Crystal	Symmetry	Functional	Remark	Formation energy [eV/atom]	experiment
Pt3In2S2	R-3m, #166	PET-OMAD-S (machine-learned potential)	-	-0.4	-
VCo	Pm-3m, #221	SCAN	-	-0.2	-
Na2TiCrSe4	P2/m, #10	PBEsol	-	-1.0	-
Sc2NiIn	P4/mmm, #123	PBEsol	-	-0.5	-
manganese disilicide	Fm-3m, #225	MACE-MPA-0 (machine-learned potential)	-	-0.1	-
SnC7	P-43m, #215	HSE06	doubtful: it includes the strain energy of another functional's geometry	1.4	-
Y4FeRuNi2	I4/mmm, #139	r2SCAN	-	-0.2	-
CsLiO2Cl	Cm, #8	PBEsol	-	-1.2	-
ordered NbAs0.4P0.6	P-6m2, #187	HSE06	-	-1.1	-
Ag4CaSb2	R-3m, #166	PBEsol	-	-0.3	-
NbMo2VSi4	Pmm2	HSE06	doubtful: it includes the strain energy of another functional's geometry	-0.3	-
ScAuO2	R-3m	AM05	-	-2.3	-
Rb2KTcO4	I-4	r2SCAN-L	-	-1.7	-
MnAl2	P4/mmm	PBEsol	-	-0.2	-
InBN2	I-42d, #122	PET-MAD-S 1.6+D3(BJ) (machine-learned potential)	-	-0.5	-
Mg2CdZnO4	R3m, #160	PBEsol+D3(BJ)	-	-2.1	-
LaNi2Ga	P63/mmc, #194	PBEsol	-	-0.5	-
sodium tellurite	P321, #150	PBEsol	-	-1.5	Na2TeO3 (P21/c): formation enthalpy = -1003 kJ/mol
LaIr2Al2	I4/mmm	MACE-MPA-0 (machine-learned potential)	-	-0.8	-
Ba2SrTl2AsP3	Cm, #8	LDA	doubtful: it includes the strain energy of another functional's geometry	-0.7	-
Ta4C	I41/amd, #141	PBEsol	-	-0.1	-
In7P2AsSb4	R3m, #160	PET-OMAD-S (machine-learned potential)	-	-0.1	-
Ti6In2CN	Fm-3m, #225	PET-OMAD-S (machine-learned potential)	-	-0.8	-
MgSc4C2S	P-6m2, #187	vdW-DF-cx	doubtful: it includes the strain energy of another functional's geometry	-1.0	-
MgCu2Zn4	I4/mmm, #139	HSE06	doubtful: it includes the strain energy of another functional's geometry	-0.1	-
Sn3PtS7Te	R3m, #160	PBEsol	-	-0.4	-
Au5Cu	P4/mmm	r2SCAN+rVV10	-	0.0	-
TiNb5C3	P31m, #157	r2SCAN	-	-0.6	-
Ba2AgAu4Sb3	P-4m2	r2SCAN	-	-0.6	-
Co4Si	I4/m, #87	r2SCAN	-	-0.1	-
AuCu4Sn	F-43m, #216	HSE06	-	0.0	-
Mg5ZnTe6	P-31m, #162	WC	doubtful: it includes the strain energy of another functional's geometry	-0.7	-